## amorphous silicon oxycarbide with 9% C and no H (modelled as Si42C10O64), reaction Si-O + CH3OH → Si-OCH3 + H-O of one molecule with one Si-O bond, at one 1.67 Å bond picked for a low transition state, with the attacked Si bonded to 4 O, and the leaving O to 2 Si at an angle of 158° to the bond, with the molecule beside it, before it reacts
r2SCAN+rVV10 results
remark: the glass is a bond-switching model; other bonds change too
Si···O separation of the attacked centre and the leaving atom: 1.67 Å
distance between the attacked Si and the O of the molecule: 5.55 Å
separation of the migrating hydrogen from the molecule-derived oxygen: 0.98 Å
separation between the departing oxygen and the hydrogen being transferred: 5.39 Å

## 2H-MoSe2, Ag_Mo
DFT-HSE06 results
remark: a charge may not be stable
spectral width of the emission at T = 300 K (h⁺ capture, initial q = -2): 0.17 eV

## InGaZnO4 (amorphous, OH coverage 6.9 nm⁻²), reaction O-H* + InCp → O-In* + CpH (first ligand exchange), cell area 1.16 nm²
transition-state theory on HSE06-D3(BJ)//r2SCAN+rVV10 results
remark: r2SCAN+rVV10 missed its lab check on barriers; a higher saddle may lie on the way; one patch of a glass that a learned potential made
log10 of the reaction rate per free site (s⁻¹) from the gas phase at 1 Torr and 100 °C: 4.5
log10 of the reaction rate per free site (s⁻¹) from the gas phase at 1 Torr and 200 °C: 3.9
log10 of the reaction rate per free site (s⁻¹) from the gas phase at 1 Torr and 300 °C: 3.5
log10 of the reaction rate per free site (s⁻¹) from the gas phase at 1 Torr and 400 °C: 3.2
log10(k_f/s⁻¹) at 100 °C starting from the adsorbed pre-reaction complex: 4.8
log10(k_f/s⁻¹) at 200 °C starting from the adsorbed pre-reaction complex: 6.6

## the gas-phase protolysis Co(tmeda)Cl2 + CH3CH(CH3)OH → Co(CH3CH(CH3)O)(tmeda)Cl + HCl, tmeda: tetramethylethylenediamine
ωB97M-V//ωB97X-D3(BJ) results
remark: this method missed its lab check on transition metals' reaction enthalpies
enthalpy change of the reaction at 298 K: 87.9 kJ/mol
ΔG_rxn (100 °C, 1 bar): 102.1 kJ/mol
ΔG_rxn (200 °C, 1 bar): 106.5 kJ/mol
ΔG_rxn (300 °C, 1 bar): 111.0 kJ/mol
ΔG_rxn (400 °C, 1 bar): 115.5 kJ/mol

## α-cristobalite SiO2(101) with 4.9 single silanols per nm², band of the rock of CH3 bonded to N (the 2nd highest in wavenumber of 3 such; 3 modes per cell) at the reacting site after the step Mg-O-H* + Hf(NMe2)4 → Mg-O-Hf(NMe2)3* + HNMe2 (earlier: MgCp2 binds at O-H and loses Cp as CpH, then H2O replaces the grafted group's Cp with OH, releasing CpH), 1.6 nm² cell
r2SCAN+rVV10 results
remark: not checked against measurements; the product may have lower forms
I_IR per cell (E ⊥ surface): 2.8 km/mol

## Al2MgO4 spinel, Ir_Al
DFT-r2SCAN results
remark: this charge state isn't settled
nearest-neighbour distance d_NN of Ir (neighbour: O), charge +2: 1.96 Å
off-center displacement of Ir (charge state +2): 0.00 Å
nearest-neighbour distance d_NN of Ir (neighbour: O), charge +1: 2.00 Å
off-center displacement of Ir (charge state +1): 0.01 Å
nearest-neighbour distance d_NN of Ir (neighbour: O), charge 0: 2.07 Å
off-center displacement of Ir (charge state 0): 0.01 Å

## hydroxylated anatase TiO2(001), with 4.7 terminal OH per nm², Ti atom (in ClHOTi; bonded to O and Cl, and to 2 O of the surface) of the adsorbed product of the step (O)2TiCl2* + H2O → (O)2TiCl(OH)* + HCl (earlier: TiCl4 binds at O-H and loses Cl as HCl, then the grafted group loses Cl as HCl to another O-H), coverage 0.78 per nm²
PBEsol ΔSCF on r2SCAN+rVV10 geometries results
remark: not checked against measurements; the real surface's full reconstruction is left out; the product may have lower forms; less sure for a transition metal in a compound
titanium 2p3/2 core-electron binding energy shift (ΔCEBE) from Ti bonded to 4 Cl in gaseous TiCl4: -1.91 eV

## Si–Si bond scission by HF2⁻ in water for the silicon model cluster Si(OH)3–Si(SiH3)3, associative attack at 1 molar etchant, with 3 more water molecules included explicitly
PBE0-D3(BJ)/SMD//B3LYP-D4 results
remark: this method missed its lab check
G_rel of the reactant complex (RC) at 25 °C, with the infinitely separated reactants set to zero: 7.3 kJ/mol
G(TS1) − G(separated reactants) for Si–F formation at 25 °C: 50.6 kJ/mol
Gibbs energy change from the separated reactants to the first intermediate (adduct) at 25 °C: 28.0 kJ/mol
ΔG_TS2 (Si-Si breaking, T = 25 °C, relative to the free reactants): 37.1 kJ/mol
Gibbs free energy change at 25 °C from the separated reactants to the second intermediate, with the bond broken and a new group bonded to the central atom: 2.2 kJ/mol
G_rel of the 3rd TS (3 H transfers, T = 25 °C, separated reactants as reference): 11.5 kJ/mol

## wurtzite Al0.67Sc0.33N(0001) sandwiched between short-circuited Ru(0001) electrodes, 8 cation planes thick, ordered alloy with zigzag chains of the rarer cation, hcp Ru strained to fit the film, abrupt single-domain model, with 1 N added for each outermost cation at its top interface, at the bottom electrode
RPBE on r2SCAN+rVV10 geometries results
remark: the same calculation in r2SCAN+rVV10 missed its lab check; includes any change in the interface's bonding
Φ_n(P away from electrode) − Φ_n(P toward electrode): -0.05 eV

## hexagonal La2O3, F_O, oxygen site having 6 lanthanum neighbours, mean distance 2.73 Å, excess of spin-up over spin-down worth 0 μB at charge +1 and 1 μB at charge 0
DD-r2SCAN results
remark: such values missed their lab check
Franck–Condon energy E_FC in final charge state +1, from the ground-state geometry of initial charge state 0: 1.07 eV
Huang-Rhys parameter for charge state +1, from the relaxed geometry of charge state 0: 30
ħω_eff, charge state q = +1, along the +1/0 configuration coordinate: 30 meV
ħω_eff, charge state q = 0, along the +1/0 configuration coordinate: 28 meV

## amorphous MoN with one added Y atom, relaxed from the largest voids, site-averaged
DFT-r2SCAN results
remark: this method missed its lab check; a learned potential made the glass; other atoms move most in some hops; the glass settled further at some sites; single hops understate the barrier to diffusion
migration barrier of the lowest-energy single hop, relative to its starting site: 1.90 eV
solution energy at the easiest hop's saddle against bulk Y: -0.70 eV

## substitutional Ge_(1−x)Cd_x (Fd-3m, x = 3.12%, [Cd] = 1.4×10²¹ cm⁻³), neutral dopants in a periodic supercell, undoped r2SCAN lattice parameters
DFT-r2SCAN results
average linear lattice expansion if the cell were free to relax: 0.427 %
dopant lattice expansion coefficient β = (Δa/a)/N: 3.13 Å3

## amorphous In-Ga-Zn oxide (In:Ga:Zn = 3:2:1), O atom (bonded to 2 In, 1 Ga and 1 Zn; 3.97 Å from the defect) at an O vacancy holding two H (charge +2; as one H on metal and a hydroxyl; the missing O was bonded to 2 In and 1 Ga; nearest metals In at 2.0 Å, In at 2.1 Å, Ga at 2.8 Å, Ga at 3.0 Å and Ga at 3.4 Å)
HSE06 on r2SCAN geometries results
remark: such values missed their lab check; a learned potential made the glass
¹⁷O QCC (C_Q): -2.69 MHz

## bare Mo(110), Cl atom (bonded to 3 Mo of the surface; one of 2 alike) of reacted AlMeCl2 (split into CH3Al (on Mo) and 2 × Cl (on Mo)), coverage 0.89 per nm²
RPBE ΔSCF on r2SCAN+rVV10 geometries results
remark: not checked against measurements; other products may be lower
core-level Cl 2p3/2 binding-energy shift (relative to Cl bonded to Al in gaseous AlMeCl2, after adding the adsorbate-free surface's work function): -1.87 eV

## Cl-passivated Si(001)-(2×1), reaction SiH4(g) + Cl* → H* + SiH3Cl(g) (exchange with a surface group; the two bonds swap partners) at a surface Ge atom next to Ge, 2.36 nm² supercell
ωB97M-V//r2SCAN+rVV10 results
remark: not checked against measurements; a higher saddle may lie on the way; other bonds change too; the saddle covers only a later part of the step; the saddle covers only part of the step
energy barrier of the reverse surface reaction, from adsorbed products: 1.53 eV

## F–Si(100)(2×1) with one Si–F bond per dimer atom, C atom (in C2H5O; bonded to 2 H, O and C) of reacted Si(OEt)4 (split into C6H15FO3Si (with F from the slab, with no bond to the surface) and C2H5O (on Si)), surface coverage 0.85 nm⁻²
r2SCAN ΔSCF on r2SCAN+rVV10 geometries results
remark: its lab check passed, but had no case like this; other products may be lower
C 1s core ionization energy (relative to the vacuum level of the surface with no adsorbate, calibrated using one experimental peak): 291.77 eV

## gas-phase dissociation TiCl3(dmp) → TiCl3 + dmp, dmp: 3-dimethylaminopropyl
r2SCAN-D4//ωB97X-D3(BJ) results
remark: not checked against measurements
D_0: 2.77 eV

## single Mg adatom at a close-packed step of Cu(100)
r2SCAN+rVV10 results
remark: this method missed its lab check on metal adatoms
atomic adsorption energy at the ascending step edge, relative to the free atom (negative if bound): -2.531 eV

## amorphous carbon hydrogenated to 36 at.% H (model composition C96H54), reaction C=C + NH3 → C(NH2)-CH of one molecule with one C=C bond, at the bond giving the lowest saddle point located
PBE0-D3(BJ) on r2SCAN+rVV10 geometries results
remark: barely checked against measurements; the glass is a bond-switching model; probably about 0.2 eV too low, to judge by coupled cluster on molecules
activation energy E_a from the lowest-energy pre-reaction state at the bond: 2.06 eV

## polar Pca2₁ HfO2 containing Sr on 6.25% of cation sites together with compensating O-site vacancies on 3.12% of O sites, 0% biaxially strained (111) film, disorder represented by a single Hf30Sr2O62 SQS, concerted polarization flip, polar and spacer layers exchanging roles
DFT-PBEsol results
remark: not checked against measurements
polarisation switching barrier: 65.3 meV per formula unit
energy offset of the reversed-polarization state from the starting state, without dopant migration: 53.9 meV per formula unit
half the switched polarization along c: 46.5 μC/cm2

## Be/Zr co-doped rocksalt AlN with 12.5% Be and 12.5% Zr on the cation sites, no applied stress, one SQS realization with cell contents Al36Be6Zr6N48
r2SCAN+rVV10 results
mean Bader charge on Al atoms: 2.54 e
mean Bader charge on Zr atoms: 2.38 e
mean Bader charge on Be atoms: 1.74 e
mean Bader charge on N atoms: -2.42 e

## diffusion of the interstitial O along the coincidence interface of C54 TiSi2(001) with Ti-terminated TiN(111), 7:19 surface cell match, 4.2° rotation, TiN strained by -3.1% and -3.6%, a < b < c setting
RPBE results
remark: the same calculation in r2SCAN missed its lab check; an idealized interface; the host has moments that may be an artifact; not relaxed in its magnetic state; the interface was relaxed in a higher electronic state
migration barrier along [110]: 1.65 eV
migration activation energy in-plane, at right angles to [110]: 1.65 eV
minimum migration barrier over directions, relative to the bulk value: 1.30 eV
migration barrier in the easiest direction minus the bulk's, plus the segregation energy: -1.29 eV

## sapphire (Al2O3), Ag_i, charge +2, spin 1/2, about Ci symmetry, nucleus: Al with 6 O at 1.82 to 1.99 Å, 3.71 Å from the atom with the most spin, mean of 2 alike
r2SCAN on HSE06 geometries results
remark: the isotropic part lacks core polarization
²⁷Al isotropic hyperfine coupling constant: 2.16 MHz
²⁷Al dipolar hyperfine coupling b (A_∥ = a_iso + 2b): 0.92 MHz

## bixbyite In2O3 (space group Ia-3, no. 206), Vac_O-Hf_In pair, indium site having 6 oxygen neighbours, mean distance 2.19 Å, excess of spin-up over spin-down worth 0 μB at charge +3 and 1 μB at charge +2
DD-r2SCAN results
remark: the pair isn't bound at some charges; the host also self-traps holes; from an extrapolated curve; such barriers missed their lab check, and real ones can be far lower
Marcus barrier height for hole trapping at the defect with charge +2: 1.20 eV

## amorphous In-Ga-Zn oxide (In:Ga:Zn = 1:1:4), Zn atom (bonded to 4 O and 1 H; to 4 O without the defect; 2.04 Å from the defect) at an O vacancy with one H 4.2 Å away (charge -1; as H on metal; the missing O was bonded to 1 In and 3 Zn; the metals nearest to the vacant site are Ga at 1.5 Å, In at 1.8 Å, Zn at 2.5 Å, Zn at 2.6 Å and Zn at 3.3 Å)
DFT-r2SCAN results
remark: such values missed their lab check; a learned potential made the glass; metals trap two of the electrons, and in HSE06 such forms are almost never as stable as charge +1
⁶⁷Zn NMR quadrupolar coupling parameter C_Q: 19.5 MHz
quadrupolar asymmetry parameter η_Q: 0.25

## Ru substituted on the Cu sublattice at the Al-terminated θ-CuAl2(001) ‖ O-terminated α-quartz SiO2(0001) coincidence interface, one impurity atom per 1.08 nm², near-coincidence match of 3:5 surface cells, in-plane rotation 15°, misfit accommodated by straining SiO2 3.5% and -0.4%
DFT-PBEsol results
remark: not checked against measurements; an idealized interface, with no sites tried inside the SiO2; the partner has distorted
solute segregation energy to the energetically preferred site from a substitutional site in bulk CuAl2 (negative if bound): -0.73 eV

## one Ca atom on free-standing monolayer 1H-MoSe2 with a vacancy of one Mo and three of its Se neighbours (cut from the upper face), where it lands from above, in a periodic sheet of 77 atoms
r2SCAN+rVV10 results
energy of the highest occupied state referenced to the atom-side vacuum level: -5.20 eV
E_LUMO − E_vac (atom side): -4.60 eV

## bare Nb(110) surface, ordered monolayer of the thiol C12H26S (R-SH → RS* + ½ H2, R = dodecyl), grafting density 4.34 molecules/nm², 1 per simulation cell
optB88-vdW on rev-vdW-DF2 geometries results
remark: not checked against measurements
ΔE_rxn per molecule (vs uncoated surface + gas, negative if favourable): -4.01 eV

## MgO (space group Fm-3m), interstitial Na, charge +1, no free-carrier scattering, 1e20 defects/cm³
PBEsol (partly with r2SCAN force constants) + T-matrix and Boltzmann transport results
remark: the same calculation in r2SCAN missed its lab check on dopants that give free carriers; the defect's scattering is probably a little low; may not be converged in the phonon mesh
k_L (T = 200 K): 46.5 W/(m K)
k_L (T = 400 K): 27.1 W/(m K)
k_L (T = 600 K): 18.7 W/(m K)

## wurtzite-phase Al0.67Sc0.33N (0001) layer between two grounded Ti-terminated TiN (111) contacts, 8 cation planes thick, ordered alloy with zigzag chains of the rarer cation, rock-salt TiN strained to fit the film, single domain, with 1/3 F added for each outermost cation at its top interface, polarized away from the top interface
r2SCAN+rVV10 results
remark: the same calculation in HSE06 missed its lab check; the electrode is strained by up to 5.6%; an interface reacted; a band edge is near the Fermi level in r2SCAN+rVV10, so carriers may spill into the film
electron injection barrier at the electrode from which the polarization points away: 0.30 eV
electron Schottky barrier height with polarization pointing toward the interface: 1.79 eV
p-type SBH (polarization away from the interface): 3.00 eV
p-type Schottky barrier with polarisation pointing towards the interface: 1.51 eV

## amorphous In-Zn oxide (In:Zn = 1:3), O atom (bonded to 1 In and 3 Zn; 3.53 Å from the defect) at interstitial H (charge -1; as a hydroxyl; nearest metals In at 2.4 Å, In at 2.5 Å, Zn at 2.6 Å, Zn at 2.8 Å and In at 3.0 Å)
DFT-r2SCAN results
remark: not checked against measurements; a learned potential made the glass; it may ionize in a larger cell; metals trap two of the electrons, and in HSE06 such forms are almost never as stable as charge +1; without the cell's charged background, about 0.2 eV higher per unit of positive charge; with the core hole its sign may differ
O 1s binding energy shift in the initial-state approximation, relative to the O mean in the pristine film: 0.45 eV
initial-state O 1s core-level shift (CLS) from the same atom's binding energy in the pristine structure: 0.00 eV

## fluorinated monoclinic HfO2(-111), with 18.3 F per nm², S atom (in F3S, which has no bond to the surface; bonded to 3 F) of reacted SF4 (split into F3S (with no bond to the surface) and F (on Hf)), coverage 0.76 per nm²
r2SCAN+rVV10 results
remark: the surface is metastable, as it has a lower form; other products may be lower
shortest S–F bond length: 1.53 Å
largest bond length d(S–F): 1.55 Å
height h above the top non-H atom of the adsorbate-free slab: 1.2 Å